Computed values

We ran rev-vdW-DF2 on the band of the Ge-Si stretch of SiH3 bonded to Ge (mixed with the motion of the slab's own bonds; one mode per cell) at the reacting site before the step SiH3* → SiH* + H2(g) (at two bonded surface atoms (Ge-SiH3 and Ge-H)) on (110)-oriented silicon with hydrogen surface termination outside the reaction site (1.3 nm² cell) and found that its harmonic wavenumber is 328 cm-1.
When the band of the Mo-O stretch of O bonded to Mo and Si (mixed with the Si-O stretch of O bonded to Mo and Si; one mode per cell) at the reacting site after the step O-MoCl4* + H2O → O-MoCl3(OH)* + HCl (earlier: MoCl5 binds at O-H and loses Cl as HCl) on α-cristobalite SiO2(101) with 4.9 single silanols per nm² (1.6 nm² cell) is calculated with PBEsol (remark: such values missed their lab check in r2SCAN+rVV10; the product may have lower forms), the harmonic wavenumber is 956 cm-1.
When a gain peak (mostly the bend of NH bonded to two Si) in the infrared difference spectrum (after less before, reacting groups only, field normal to the surface, 20 cm-1 line width) of the step N-H* + MoF6 → N-MoF5* + HF on β-Si₃N₄(0001) with surface densities of 6.0 nm⁻² for NH₂ and 6.0 nm⁻² for NH (1.5 nm² cell) is calculated with r2SCAN+rVV10 (remark: such values missed their lab check in r2SCAN+rVV10; the product may have lower forms), the harmonic wavenumber is 1193 cm-1.